Simulation summary

PBEsol ΔSCF on r2SCAN+rVV10 geometries gives a C atom (in C5H13AlO; bonded to 3 H and C; one of 2 alike) of reacted AlMe2(OiPr) (inserted into a surface Si-O bond) on SiO2 (amorphous, dried, strained and exposed Si, free OH: 1.4/nm²) (coverage 0.69 per nm²) (remark: not checked against measurements; one small patch, and a learned potential made the glass; the surface is metastable, as it has a lower form; other products may be lower) a carbon 1s core-electron binding energy shift (ΔCEBE) relative to C bonded to 3 H and one C in gaseous (CH3)2AlOCH(CH3)2 of 0.80 eV.